fcc Ir in Fm-3m, Mg migration by the vacancy mechanism, path: the lowest for long-range travel, on Ir's site, paired with a vacancy of Ir by RPBE (remark: the same calculation in PBEsol missed its lab check) -> pressure derivative of the migration barrier, dE_m/dP 3.5 Å3, minimum ∂Em/∂ε_biax over orientations, (111) plane, tensile strain positive -146 meV/%, rate of change of the diffusion barrier with equibiaxial tensile strain in the (111) plane, highest value over orientations -72 meV/%, min. dE_m/dε over orientations (uniaxial stress ∥ [100], tensile ε > 0) -181 meV/%, largest (most positive) strain coefficient of the migration energy among orientations, under uniaxial tension along [100] 62 meV/%
Mo (molybdenum), Pd–vacancy pair moving on the Mo sublattice, path: the lowest for long-range travel by RPBE (remark: the same calculation in PBEsol missed its lab check) -> pressure derivative of the migration barrier, dE_m/dP 0.5 Å3, minimum ∂Em/∂ε_biax over orientations, (110) plane, tensile strain positive -70 meV/%, rate of change of the diffusion barrier with equibiaxial tensile strain in the (110) plane, highest value over orientations 53 meV/%, change in migration barrier per unit tensile strain, uniaxial stress along [100] -4 meV/%
Nb in Im-3m, N migration by the interstitial mechanism, path: the lowest for long-range travel by RPBE (remark: an unconfirmed saddle; the same calculation in PBEsol missed its lab check) -> pressure derivative of the migration barrier, dE_m/dP 2.7 Å3, minimum ∂Em/∂ε_biax over orientations, (110) plane, tensile strain positive -33 meV/%, rate of change of the diffusion barrier with equibiaxial tensile strain in the (110) plane, highest value over orientations 23 meV/%, min. dE_m/dε over orientations (uniaxial stress ∥ [100], tensile ε > 0) -29 meV/%, largest (most positive) strain coefficient of the migration energy among orientations, under uniaxial tension along [100] 33 meV/%
4H-silicon carbide, N interstitial migration, path: the lowest for long-range travel within one plane, charge 0 by DFT-r2SCAN (remark: a rival form or path lies close; not checked against measurements) -> pressure derivative of the migration barrier, dE_m/dP -0.9 Å3
AlN (aluminum nitride), O–vacancy pair moving on the N sublattice, path: the lowest for long-range travel within one plane, charge +2 by DFT-HSE06 (remark: the pair may not be bound; a rival form or path lies close; not checked against measurements) -> pressure derivative of the migration barrier, dE_m/dP 2.2 Å3, dE_m/dε for in-plane biaxial strain, (001) plane (ε > 0 in tension) -56 meV/%, min. dE_m/dε over orientations (uniaxial stress ∥ [100], tensile ε > 0) -77 meV/%, largest (most positive) strain coefficient of the migration energy among orientations, under uniaxial tension along [100] 76 meV/%
monoclinic hafnium oxide, Zr interstitial migration, path: the lowest for long-range travel along one line, charge +4 by DFT-r2SCAN (remark: a rival form or path lies close; not checked against measurements) -> pressure derivative of the migration barrier, dE_m/dP 8.6 Å3, dE_m/dε for in-plane biaxial strain, (001) plane (ε > 0 in tension) 60 meV/%, change in migration barrier per unit tensile strain, uniaxial stress along [100] -81 meV/%
C (carbon) in #227, vanadium interstitial migration, path: the lowest for long-range travel, charge 0 by DFT-r2SCAN (remark: a rival form or path lies close; this method missed its lab check) -> pressure derivative of the migration barrier, dE_m/dP 0.5 Å3, dE_m/dε for in-plane biaxial strain, (001) plane (ε > 0 in tension) -26 meV/%, min. dE_m/dε over orientations (uniaxial stress ∥ [110], tensile ε > 0) -238 meV/%, largest (most positive) strain coefficient of the migration energy among orientations, under uniaxial tension along [110] 212 meV/%
diamond-cubic Ge in Fd-3m, Sb migration by the interstitial mechanism, path: the lowest for long-range travel, charge +1 by DFT-HSE06 (remark: a rival form or path lies close; the same calculation in r2SCAN missed its lab check) -> pressure derivative of the migration barrier, dE_m/dP 3.5 Å3, minimum ∂Em/∂ε_biax over orientations, (001) plane, tensile strain positive -89 meV/%, rate of change of the diffusion barrier with equibiaxial tensile strain in the (001) plane, highest value over orientations 14 meV/%, min. dE_m/dε over orientations (uniaxial stress ∥ [110], tensile ε > 0) -100 meV/%, largest (most positive) strain coefficient of the migration energy among orientations, under uniaxial tension along [110] 51 meV/%